Sr2SiS4 in Ama2, no. 40 was studied in DFT-HSE06, where its volume equals 25.4 Å³ per atom. Al2PAs in P-4m2 was studied in GFN1-xTB (tight binding), where its volume equals 21.5 Å³ per atom. NaGeCl3 in R3c, no. 161 ((0001) in-plane biaxial strain of +0.75%) was studied in r2SCAN+D3(BJ)-ATM, where its volume equals 28.8 Å³ per atom. Na2LiTaS4 in P-42m, no. 111 (uniaxial strain ∥ [100]: +2%) was studied in DFT-r2SCAN, where its volume equals 36.7 Å³ per atom. Sr2SnPbSi in Pm, no. 6 ((010) in-plane biaxial strain of -2.4%) was studied in optB88-vdW, where its volume equals 31.2 Å³ per atom. RaMgSbH in P3m1, no. 156 was studied in PET-MAD-S 1.6 (machine-learned potential), where its volume equals 28.0 Å³ per atom. Within DFT-HSE06, Co2SiGe2 in P-3m1, no. 164 is found to have a volume of 12.6 Å³ per atom. Within DFT (LDA), LiZrRuP in F-43m, no. 216 is found to have a volume of 13.5 Å³ per atom. Y2Sc2Se3S in Pm, no. 6 ((001) in-plane biaxial strain of -1%) was studied in DFT-PBEsol, where its volume equals 20.5 Å³ per atom. Within PET-MAD-S 1.6 (machine-learned potential), NaBrF2 in P63/mmc, no. 194 is found to have a volume of 18.1 Å³ per atom. Within r2SCAN+SOC, CdCaTe2 in P4/mmm, no. 123 is found to have a volume of 30.5 Å³ per atom. Within DFT-PBEsol, Al3GaN2As2 in Amm2 is found to have a volume of 15.8 Å³ per atom.